DFT results

Ti replacing Al at the Σ11(113)[1-10] symmetric tilt GB of L1_2-Al₃Sc, one solute atom per 1.11 nm²
functional: RPBE
remark: not checked against measurements
solute binding energy at the most stable site relative to a substitutional site in bulk Al₃Sc, negative if bound: -0.19 eV

platinum silicide PtSi [Pnma], MnP-type structure, axes b < a < c, in shear on (010) along [100], other stresses relaxed
functional: DFT-PBEsol
remark: in r2SCAN the structure is unstable, or nearly so, even before it's strained
Cauchy shear stress at 1.4% shear strain: 0.83 GPa
Cauchy shear stress at 3.5% shear strain: 2.00 GPa
Cauchy shear stress at 7% shear strain: 3.62 GPa
Cauchy shear stress at 10.5% shear strain: 4.70 GPa
Cauchy shear stress at 14% shear strain: 5.42 GPa
Cauchy shear stress at 17.5% shear strain: 5.96 GPa

monoclinic HfO₂ [P2₁/c], Sn(Hf)-Hᵢ associate, net spin 0 μB at charge +1 and 1 μB at charge 0
functional: DFT-r2SCAN
remark: one charge is never the lowest (negative U); this method missed its lab check
charge-state transition level (+1/0) referenced to the VBM: 3.70 eV
donor ionization energy (+1/0): 0.89 eV

HfZrO4 [Pc], Sr on Hf's site next to Ta on Hf's site, polar orthorhombic phase, Hf and Zr in alternate (001) planes, charge -2, spin 1/2, about C1 symmetry, nucleus: O with 2 Zr at 2.09 to 2.12 Å, 1 Ta at 2.14 Å and 1 Sr at 2.33 Å, 2.14 Å from the atom with the most spin
functional: DFT-HSE06
¹⁷O HFC principal value A_ii (lowest in magnitude): 4.69 MHz
¹⁷O principal hyperfine coupling constant (middle by magnitude): -5.62 MHz
¹⁷O HFC principal value A_ii (greatest in magnitude): 5.81 MHz
A_iso^core(¹⁷O): 1.40 MHz

hydrogen interstitial near the heterointerface of an amorphous HfO₂ film on amorphous SiO₂, 4.0 Å into the amorphous HfO2 from interface 1, bonded to 1 O at charge +2, bonded to 3 Hf at charge -1, Fermi level at the VBM of amorphous HfO2, against H2 molecules
functional: DFT-HSE06
remark: one site in one model; not checked against measurements
ΔE_f, charge state +1: -3.17 eV

LaCl₃ surface with (10-10) orientation, reaction La* + Cl* + H2O(g) → La(OH)* + HCl(g) at a top La atom (originally bonded to 8 Cl), 1.96 nm² cell
functional: HSE06-D3(BJ)//r²SCAN+rVV10
remark: not checked against measurements
reaction energy of the ligand's uptake: 0.49 eV

wet-etch scission of the Si-N bond in the silicon oxynitride cluster Si(OSiH₃)₂(NH₂)-NHSiH₃ by HF plus HCl, 3 further explicit waters, etchant at 1 mol/L, its parts already together, associative path
functional: ωB97M-V/SMD//B3LYP-D4
remark: this method missed its lab check
G_rel of the reactant complex (RC) at 25 °C, with the infinitely separated reactants set to zero: -18.7 kJ/mol
activation free energy ΔG‡ from the isolated reactants to TS1 at 25 °C (H transfer with formation of the Si-F bond): -6.4 kJ/mol
Gibbs free energy of the first intermediate (adduct) relative to the separated reactants at 25 °C: -42.0 kJ/mol
Gibbs free energy of the second transition state (H transfer) relative to the separated reactants at 25 °C: -40.7 kJ/mol
Gibbs free energy change from the separated reactants to the second intermediate, an adduct, at 25 °C: -56.2 kJ/mol
G_rel of the 3rd TS (Si-O bond-forming step, T = 25 °C, zero at separated reactants): -46.2 kJ/mol

atomic H adsorbed on Ru(0001) precovered with 9.8 H per nm², 1.02 nm² cell
functional: RPBE//rev-vdW-DF2
remark: the same calculation in rev-vdW-DF2 missed its lab check on clean surfaces
ΔE_f (vs. H₂(g)): -0.37 eV
ΔΔE_ads vs. clean surface (positive = weaker binding): 0.10 eV

Ge(111), with one H on each top Ge atom, etch step (*Ge)GeI3 → *GeI + GeI2(g) (GeI2 leaving; once the site has reacted with 2 HI), 1.25 nm² cell
functional: HSE06-D3(BJ)//r²SCAN+rVV10
remark: not checked against measurements
surface reaction energy before product desorption: 0.23 eV

Ti [P6₃/mmc], isolated [2-1-10] nanowire with a diameter of 0.47 nm, made, 3 atoms per repeat, 300 K, current along the wire
functional: DFT-r2SCAN
remark: not checked against measurements; magnetic here, unlike the bulk, perhaps spuriously; another spin state competes
ballistic conductance G_b with E_F shifted by -0.2 eV: 3.49 G₀
ballistic conductance G_b with E_F shifted by -0.1 eV: 3.04 G₀
ballistic conductance G_b with E_F shifted by +0.1 eV: 3.00 G₀
ballistic conductance G_b with E_F shifted by +0.2 eV: 3.15 G₀

indium gallium zinc oxide InGaZnO₄ [P2/m], Li(Zn)-Sn(Ga) associate, Ga and Zn ordered in rows, charge +1, spin 1/2, about C1 symmetry, nucleus: Ga with 5 O at 1.85 to 2.12 Å, 1.97 Å from the atom with the most spin
functional: PBEsol on HSE06 geometries
remark: the isotropic part lacks core polarization
isotropic hf interaction constant a of ⁶⁹Ga: -48.2 MHz
b(⁶⁹Ga) (axial hf term, A∥ = a + 2b): -0.69 MHz

α-cristobalite SiO₂(101) with a single-silanol density of 4.9 nm⁻², reaction O-AlMe(OH)* + H2O → O-Al(OH)2* + CH4 (co-reactant's ligand exchange; following O-H* + AlMe3 → O-AlMe2* + CH4 and then O-AlMe2* + H2O → O-AlMe(OH)* + CH4; the grafted Al is bonded to one O and one OH of the surface), 1.63 nm² cell
functional: r²SCAN+rVV10
TS bond length of the new Al-O bond: 1.83 angstrom
TS bond length of the new H-O bond: 1.50 angstrom
TS bond length of the new H-C bond: 1.35 angstrom
interatomic O-H distance at the TS for the shorter of two bonds that break: 1.04 angstrom
transition-state O-H bond length, longer of the two bonds broken: 1.30 angstrom
TS bond length of the scissile Al-C bond: 2.05 angstrom

bilayer of H-MoSTe (S-Mo-Te from the bottom) midway between AbA BcB and AbA CaC stacking, sites lettered from the bottom, anions in capitals
functional: r²SCAN+rVV10
remark: not checked against measurements; rough, as the gap is nearly or fully closed
relative stacking energy (AbA BcB set to zero): 22.87 meV per unit cell
vertical distance between the nearest atomic planes of adjacent layers: 3.420 angstrom
dipole potential step (upper vacuum relative to lower vacuum): 2601.7 mV

a Ge dangling bond (backed by two Si and one Ge) with added F near the interface of SiO2 on relaxed Si0.5Ge0.5(001), 0.5 Å into the Si0.5Ge0.5 from interface 2
functional: DFT-r2SCAN
remark: one site in one model; the site was built around H, so may be tight; a lower structure may be missing; not checked against measurements
energy released on binding a free F atom, with the defect in charge state 0 both before and after: 4.97 eV
energy cost of removing the bound F as a free atom with the Fermi energy at the valence band edge E_v of Si₀.₅Ge₀.₅: 4.88 eV
BE w.r.t. free F atom (positive = bound, midgap E_F in Si₀.₅Ge₀.₅): 4.58 eV
BE w.r.t. free F atom (positive = bound, E_F at Si₀.₅Ge₀.₅ CB edge): 4.28 eV

aluminum antimonide AlSb, Na(Al) center, charge -2, no free-carrier scattering
functional: PBEsol (partly with r²SCAN force constants) + T-matrix and Boltzmann transport
remark: the same calculation in r2SCAN missed its lab check on dopants that give free carriers; the defect's scattering is probably a little low; rough, as an atom is too loosely held to be harmonic
defect concentration for a 10% reduction in lattice thermal conductivity at 300 K: 1.2e+18 cm⁻³
defect concentration for a 50% reduction in lattice thermal conductivity at 300 K: 3e+19 cm⁻³

wurtzite AlN with Ca on 4.17% of the cation sites and Ge on 4.17% of the cation sites, stress-free, one quasi-random Al44Ca2Ge2N48 cell, uniform polarization reversal through the layered hexagonal structure
functional: r²SCAN+rVV10
remark: this method missed its lab check; real films switch at far lower fields
intrinsic coercive field from the maximum slope of the switching path, forward: 32.6 MV/cm
intrinsic coercive field for backward switching, from the steepest slope of the energy path: 32.9 MV/cm